Computed values

bare θ-TaN(0001), ending in Ta, O atom (in C2H5O; bonded to C, and to 3 Ta of the surface) of reacted EtOH (split into C2H5O (on Ta) and H (on Ta)), coverage 1.12 per nm² by PBEsol ΔSCF on r²SCAN+rVV10 geometries (remark: not checked against measurements; the surface is metastable, as it has a lower form; other products may be lower) → core-level O 1s binding-energy shift (relative to O bonded to H and C in gaseous EtOH, after adding the adsorbate-free surface's work function) -0.94 eV
amorphous indium gallium zinc oxide with an atomic ratio of In:Ga:Zn = 2:1:3, O atom (neighbours Ga at 1.89 Å (which has 5 O), In at 2.15 Å (5 O), In at 2.16 Å (6 O); 2.78 Å from the defect) at interstitial H (charge -1; as H on metal; nearest metals Zn at 1.9 Å, In at 1.9 Å, Zn at 2.1 Å, Zn at 2.2 Å and In at 3.4 Å) by HSE06 ΔSCF on r²SCAN geometries (remark: not checked against measurements; a learned potential made the glass; usually not the lowest form at this charge; includes a lasting rearrangement of the glass; without the cell's charged background, about 0.2 eV higher per unit of positive charge) → O 1s XPS binding energy shift vs. the mean over O atoms in the defect-free film -0.65 eV
SiO2/4H-SiC stack with (0001) and (000-1) interfaces, O atom (bonded to 2 Si at 1.61 to 1.63 Å with an angle of 137°; 4.7 Å from the defect's centre; 5.3 Å into the amorphous SiO2 from the interface at the C face (000-1) of 4H-SiC) at an O vacancy (charge 0; 2.5 Å into the amorphous SiO2 from the interface at the C face (000-1) of 4H-SiC) in a stack by PBEsol ΔSCF on HSE06 geometries (remark: atoms' shifts narrowly missed their lab check; one small model of the interface) → O 1s BE shift (reference: mean peak position inside the amorphous SiO2, defect absent) -0.09 eV, initial-state component of the O 1s binding-energy shift, referenced to the average peak position inside the pristine a-SiO2 -0.03 eV, screening contribution to the O 1s binding-energy shift with respect to the average inside the a-SiO2 without the defect -0.06 eV
amorphous Al2O3 on amorphous In3GaZn2O8, O atom (bonded to 2 Al at 1.93 to 1.98 Å, 1 Zn at 1.98 Å and 1 In at 2.18 Å; 3.0 Å from the defect's centre; 0.5 Å into the amorphous In3GaZn2O8 from the interface) at an In vacancy with added H (charge -2; 2.3 Å into the amorphous In3GaZn2O8 from the interface) in a stack by r²SCAN ΔSCF on HSE06 geometries (remark: atoms' shifts narrowly missed their lab check; one small model of the interface; includes a wider rearrangement of the stack; atoms move off their sites) → O 1s chemical shift relative to the same atom in the absence of the defect -0.18 eV
HfO2(001) (monoclinic, hydroxylated, bridging OH at 7.6 nm⁻²), O atom (bonded to H and C, and to Hf of the surface; donating an H bond to O) of intact adsorbed MeOH, coverage 0.95 per nm² by PBEsol ΔSCF on r²SCAN+rVV10 geometries (remark: not checked against measurements) → O 1s XPS chemical shift referenced to gaseous methanol (O bonded to H and C) -0.44 eV
a-InGaO (In:Ga = 1:1), O atom (neighbours Ga at 1.88 Å (which has 4 O), Ga at 1.93 Å (4 O), Ga at 1.95 Å (4 O); 2.36 Å from the defect) at an O vacancy holding one H (charge +1; as H on metal; the missing O was bonded to 2 In and 2 Ga; nearest metals Ga at 2.1 Å, In at 2.2 Å, Ga at 2.4 Å, In at 2.9 Å and In at 3.4 Å) by r²SCAN ΔSCF (remark: not checked against measurements; a learned potential made the glass; the structure isn't a minimum in HSE06; without the cell's charged background, about 0.2 eV higher per unit of positive charge) → O 1s XPS binding energy shift vs. the mean over O atoms in the defect-free film 1.30 eV
a-SiO2 on a-InGaZnO4, O atom (bonded to 1 Si at 1.65 Å and 2 In at 2.15 to 2.18 Å; 3.9 Å from the defect's centre; 1.5 Å into the amorphous SiO2 from the interface) at an O vacancy with added H (charge +3; 1.8 Å into the amorphous InGaZnO4 from the interface) in a stack by PBEsol ΔSCF on HSE06 geometries (remark: atoms' shifts narrowly missed their lab check; one small model of the interface; includes a wider rearrangement of the stack; atoms move off their sites; the passivant doesn't stay bonded at the defect; a lower structure may be missing; a final state kept from drawing electrons into an empty level) → O 1s chemical shift relative to the same atom in the absence of the defect 1.06 eV, O 1s initial-state shift referenced to the same atom without the defect 1.07 eV, final-state (screening) contribution to the O 1s binding energy shift relative to the same atom in the defect-free structure -0.01 eV
amorphous SiO2 with surface densities of 2.1 OSi(CH3)3 and 2.1 OH per nm², O atom (in C3H6O2; bonded to C, and to Si of the surface) of reacted EtCOOH (turned into C4H9O2 (with CH3 from the slab, on Si)), coverage 0.69 per nm² by HSE06 ΔSCF on r²SCAN+rVV10 geometries (remark: not checked against measurements; one small patch, and a learned potential made the glass; the surface is metastable, as it has a lower form; other products may be lower) → O 1s core-level shift vs. gas-phase propionic acid (O bonded to C) -1.53 eV
a-HfO2 on a-In3GaZn2O8, O atom (bonded to 1 Zn at 1.95 Å and 2 Hf at 2.09 to 2.16 Å; 3.1 Å from the defect's centre; 0.2 Å into the amorphous HfO2 from the interface) at interstitial O (charge -2; 0.8 Å into the amorphous In3GaZn2O8 from the interface) in a stack by PBEsol ΔSCF on HSE06 geometries (remark: atoms' shifts narrowly missed their lab check; one small model of the interface; includes a wider rearrangement of the stack) → O 1s chemical shift relative to the same atom in the absence of the defect -0.20 eV, O 1s initial-state shift referenced to the same atom without the defect -0.17 eV, final-state (screening) contribution to the O 1s binding energy shift relative to the same atom in the defect-free structure -0.03 eV
a-InZnO (In:Zn = 5:1), O atom (neighbours Zn at 1.86 Å (which has 4 O), In at 2.03 Å (5 O), In at 2.12 Å (5 O); 2.11 Å from the defect) at an O vacancy (charge +2; the missing O was bonded to 3 In; nearest metals In at 2.1 Å, In at 2.1 Å, In at 2.7 Å, Zn at 3.0 Å and In at 3.8 Å) by HSE06 ΔSCF on r²SCAN geometries (remark: not checked against measurements; a learned potential made the glass; without the cell's charged background, about 0.2 eV higher per unit of positive charge) → O 1s XPS binding energy shift vs. the mean over O atoms in the defect-free film 0.64 eV
Hf0.5Zr0.5O2-on-SiO2 dielectric stack on the (001) surface of silicon, O atom (bonded to 1 H at 0.98 Å, 1 Zr at 2.25 Å and 2 Hf at 2.27 Å; bonded to the added H; 4.4 Å into the amorphous Hf0.5Zr0.5O2 from the SiO2/Hf0.5Zr0.5O2 interface nearest the channel's upper face) at interstitial H (charge +1; 4.9 Å into the amorphous Hf0.5Zr0.5O2 from the SiO2/Hf0.5Zr0.5O2 interface nearest the channel's upper face) in a stack by r²SCAN ΔSCF on HSE06 geometries (remark: atoms' shifts narrowly missed their lab check; one small model of the interface; a final state kept from drawing electrons into an empty level; without the defect, a final state kept from drawing electrons into an empty level) → O 1s chemical shift relative to the same atom in the absence of the defect 2.20 eV
monoclinic-phase HfO2(001) capacitor with TaN(001) electrodes, O atom (bonded to 1 Al at 1.81 Å and 2 Hf at 1.96 to 2.12 Å; bonded to the added Al; 2.0 Å into the monoclinic HfO2(001) from the electrode's outer plane) at Al on Ta's site (0.3 Å outside the electrode's outer plane) in a stack by LAK ΔSCF on r²SCAN geometries (remark: atoms' shifts narrowly missed their lab check; one small model of the interface; the stack has a lower, rebuilt form; includes a wider rearrangement of the stack) → O 1s chemical shift relative to the same atom in the absence of the defect 1.00 eV